DFT results

Q: What does BEEF-vdW give for AgSnSiGeTe4 (P2/m) (remark: doubtful: it includes the strain energy of another functional's geometry)?
A: The energy of mixing from AgSnGe2Te4 and AgSnSi2Te4 in the P2/m structure is 1.449 meV/atom.